DFT results

With DFT-r2SCAN, we obtain for the (101) surface of Ta4IrCo (space group #124) (slab thickness = 3.9 Å) a work function of 4.20 eV. Calculations on CsCl-type SmTl with DFT-r2SCAN yield a formation energy of -0.44 eV per atom. With PBE0, we obtain for O_i⁰ in In2Ga2P3As (space group #42) (cell size N_atoms = 32) a theoretical widest gap near the Fermi level of 2.172 eV and a theoretical gap between filled and empty levels of 2.172 eV. Calculations on the (100) surface of Pt3In (space group I4/mmm) (8.1 Å film) with r²SCAN+SOC yield a work function of 5.06 eV. Calculations on the (110) surface of TaRhCoZn (space group #216) (slab thickness = 8.5 Å) with optPBE-vdW (remark: doubtful: it includes the strain energy of another functional's geometry) yield a surface energy of 1.94 J/m². With DFT-r2SCAN, we obtain for Cu substituting for Al in AlSb (space group F-43m) (1 in 27) a lattice constant a of 6.166 Å, a mean distance from the doped site to its 4 nearest neighbours of 2.567 Å and a change in volume per atom of -0.568 %. With PET-OMat-S (machine-learned potential), we obtain for InAl2Ga3PAs5 (space group #8) a volume of 24.1 Å³ per atom. Calculations on the (110) surface of VW2Si6 (space group #139) (slab thickness = 9.0 Å) with PET-MAD-S 1.6 (machine-learned potential) yield a surface energy of 2.38 J/m².